First-principles data

| Crystal | Symmetry | System | Functional | Remark | Result |
|---|---|---|---|---|---|
| AlN | - | hydrogen interstitial next to boron on the aluminum site, charge 0, spin 1/2, about Cs symmetry, nucleus: Al with 4 N at 1.87 to 1.93 Å, 3.1 Å from the atom with the most spin, mean of 2 alike | DD-PBE0 on HSE06 geometries | this charge is never the stable one | aluminum-27 nuclear quadrupole coupling eQV_zz/h 2.87 MHz; N↑ − N↓ in the atom's Voronoi cell 0.011 electrons |
| alpha-Al2O3 | R-3c | Cl on O's site next to Ga on Al's site, charge +2, spin 1/2, about C1 symmetry, nucleus: Al with 6 O at 1.83 to 1.98 Å, 1.94 Å from the atom with the most spin | HSE06 hybrid DFT | the sign means little, as η is near 1 | aluminum-27 nuclear quadrupole coupling eQV_zz/h 2.89 MHz; η 1 |